DFT-r2SCAN run on La2IrPdSi4 [Amm2] finished: unscreened plasma energy of free electrons = 4.41 eV, least unscreened plasma energy over polarisations = 2.31 eV, lowest plasmon = 15.50 eV, sunlight absorbed by an opaque piece = 45 %, daylight through a 10 nm film = 31 %, width of hyperbolic range = 0.00 eV